Calculated properties

near-interface H interstitial in SiO₂/Si(110), 7.5 Å into the Si from interface 2, bonded to 2 Si at charge +1, bonded to 1 Si at charge -1
functional: HSE06
remark: one site in one model; this method missed its lab check
ε(+1/-1) − E_VBM, Si: 0.78 eV
EC − Et (+1/-1, Si): 0.34 eV
thermodynamic charge-state transition energy (+1/-1) measured from the valence band top of amorphous SiO₂: 4.37 eV
(+1/-1) charge transition level below the CBM of amorphous SiO₂: 3.11 eV

O vacancy near an interface of the HfO₂/SiO₂/Si(001) stack, 0.9 Å into the amorphous SiO2 from interface 4, the lower (001) face of Si against SiO2, at a site bonded to 2 Si
functional: HISS
remark: one site in one model; one charge is only metastable; not converged with the cell's size; the same calculation in HSE06 missed its lab check
ε(+2/0) − E_VBM, Si: -0.13 eV